First-principles data

GGA-PBEsol gives MgHgTe2 (Pmn21) a ΔE relative to the I-42d configuration of -2.645 meV atom⁻¹.
GGA-PBEsol predicts that Bi2Te3 (Fdd2) has a density ρ of 7.770 g cm⁻³, a mean nearest-neighbor separation of 3.041 Å, an a-axis length of 13.41 Å, a b lattice parameter of 14.04 Å, a length of lattice vector c of 7.272 Å and an avg. NN distance at the Bi site (6 neighbors) of 3.161 Å. In experiments on Bi2Te3 (tetradymite, R-3m), the density is 7.73 g/cm³.
GGA-PBEsol gives Zr2TiCN2 (P3m1) (+1.2% shear strain between [0001] and [1-100]) an electronic DOS in a window of about ±0.2 eV centered on the Fermi energy of 0.322 states/eV per atom, an E_strained − E_unstrained of 1.003 meV atom⁻¹ and a τ_shear of 2.336 GPa.
PET-OMat-S (machine-learned potential) predicts that Mo3Co2Ni intermetallic (P-6m2) (remark: doubtful: the cell is unstable against strain in DFT) has a Hill shear modulus of 34.49 GPa, a Young's modulus E in the Hill approximation of 98.39 GPa, an elastic stiffness coefficient c11 of 266.4 GPa, an elastic stiffness coefficient c12 of 256.1 GPa, an elastic stiffness coefficient c13 of 149.9 GPa and an elastic stiffness coefficient c33 of 355.9 GPa.
GGA-PBEsol gives CaLa2Ag6 (P6/mmm) (-2.4% uniaxial strain along [11-20], other dimensions held) an electronic DOS in a window of about ±0.2 eV centered on the Fermi energy of 0.780 states/eV per atom, an E_strained − E_unstrained of 4.741 meV atom⁻¹ and a σ_uniaxial (tensile > 0) of -2.846 GPa.
rev-vdW-DF2 gives HfPt3Se6Te2 (P3m1) an average volume per atom of 23 Å³/atom.
r2SCAN+D3(BJ) gives C9H5N (P-1) (remark: without LO-TO splitting) a highest Γ-point phonon frequency of 3212 cm-1.
evGW0@r2SCAN gives GeCl3 (R-3) (at 2 GPa) a strong-absorption edge at α = 10 × 10⁴ cm⁻¹ of 6.845 eV and a k (589 nm) of 0.000.
mBEEF predicts that BaPb3O4 (Cmmm) (remark: doubtful) has an average electron effective mass of 0.19 m₀.
rev-vdW-DF2 gives Sn4Se3SC4N4F4 (Pm) (-0.75% biaxial strain in the (001) plane) an E_strained − E_unstrained of 0.315 meV atom⁻¹ and an average in-plane stress (tensile positive) of -0.276 GPa.
BEEF-vdW predicts that Mg2AlNbO6 (magnesium aluminum niobium oxide) (Fm-3m) has a lowest q = 0 optical phonon frequency ν_opt (minus sign if imaginary) of -312.1 cm-1.
HSE12s predicts that Cu4NiSn (C2) has an average volume per atom of 13 Å³/atom.